1. trigonal Ta2W3C2N3 (P3m1): PET-OMAD-S (machine-learned potential) elastic stiffness c44 177.9 GPa, Poisson's ratio ν_H in the Hill approximation 0.264, polycrystalline P-wave velocity 6.222 km/s, polycrystalline transverse sound velocity 3.522 km/s, θ_D from the mean sound velocity 533.4 K
2. monoclinic TaSi4C3Ge2 (Cm): PBEsol mean density of states in a window of roughly ±0.2 eV centred on E_F 0.311 states/eV per atom
3. Au (Fm-3m), +3% uniaxial strain along [110], other dimensions held: r2SCAN mean density of states in a window of roughly ±0.2 eV centred on E_F 0.275 states/eV per atom, avg. Fermi velocity v_F 14.14 10⁵ m/s, orientationally averaged unscreened plasma frequency 9.012 eV, mean ρ_0 × λ over crystal directions 8.700 10⁻¹⁶ Ω m², uniaxial stress σ (positive in tension) 4.888 GPa [measured: unstrained Au (Fm-3m): plasma energy 8.6 eV (Drude fit to optical data)]
4. tetragonal CuBiOTe (P4/nmm), uniaxially strained by +1.5% along [100]: PBEsol mean density of states in a window of roughly ±0.2 eV centred on E_F 0.098 states/eV per atom, ΔE vs. the undeformed cell 1.214 meV per atom, uniaxial stress σ (positive in tension) 1.400 GPa
5. rhombohedral Ge3C (R3m): GFN1-xTB (tight binding) mean density of states in a window of roughly ±0.2 eV centred on E_F 0.125 states/eV per atom, G_VRH 29.18 GPa, Hill-averaged Young's modulus 79.29 GPa, elastic stiffness c11 118.1 GPa, elastic stiffness c12 87.05 GPa, elastic stiffness c13 60.15 GPa
6. CrB-type HfAl (Cmcm): HSE06 mean density of states in a window of roughly ±0.2 eV centred on E_F 0.435 states/eV per atom, avg. Fermi velocity v_F 6.202 10⁵ m/s
7. rhombohedral In3Ga4P6As (R3m), +3% equibiaxial strain in (0001), other strain components zero: HSE06 lowest zone-center optical phonon frequency (negative if imaginary) 37.35 cm⁻¹
8. rhombohedral In3AlP4 (R3m): PBEsol (remark: doubtful) static dielectric constant κ 13.0